DFT results

- Σ = 9 (771)_1/(-5-57)_2 asymmetrical tilt boundary about [1-10] in f.c.c. silver: RPBE (remark: not checked against measurements; a lower structure may exist) work of separation, W_sep 0.90 J/m²
- [1-100](11-24) STGB of hcp Zr: PBEsol (remark: not checked against measurements; a lower structure may exist; the work of separation may be too high; may not be converged; may depend on the cell's size; the boundary is a wide layer) work of separation, W_sep 3.46 J/m²
- [1-10]-axis Σ11 (113) symmetric tilt CSL boundary in Au (fcc): PBEsol (remark: not checked against measurements) work of separation, W_sep 2.27 J/m²
- Σ7 (321)[-111] symmetric tilt grain boundary in diamond-cubic C: HSE06 (remark: not checked against measurements) work of separation, W_sep 7.55 J/m²
- the Σ25 (534)[11-2] symmetric tilt grain boundary in CsCl-type IrAl: r2SCAN (remark: not checked against measurements) work of separation, W_sep 3.43 J/m²
- the Σ3 (11-1)/(-1-15)[1-10] asymmetric tilt grain boundary in CsCl-type RhAl: r2SCAN (remark: not checked against measurements) work of separation, W_sep 3.95 J/m²
- (30-32) twin boundary in WC-type MoP: r2SCAN (remark: not checked against measurements) work of separation, W_sep 2.74 J/m²
- the Σ11 (77-1)/(-5-57)[1-10] asymmetric tilt grain boundary in fcc Rh: RPBE (remark: not checked against measurements; the work of separation may be too high; may not be converged) work of separation, W_sep 3.00 J/m²
- Σ51 [1-10](117) symmetric tilt boundary in a bicrystal of fcc aluminum: RPBE (remark: not checked against measurements; the cut leaves faces that lie above the crystal's plain ones) work of separation, W_sep 1.41 J/m²
- the Σ65 (740)[001] symmetric tilt grain boundary in fcc Ir: RPBE (remark: not checked against measurements) work of separation, W_sep 3.83 J/m²
- Σ5 (310)[001] symmetric tilt grain boundary in C11b WSi2: r2SCAN (remark: not checked against measurements) work of separation, W_sep 3.86 J/m²
- the Σ17 (530)[001] symmetric tilt grain boundary in bcc W: r2SCAN (remark: not checked against measurements) work of separation, W_sep 5.08 J/m²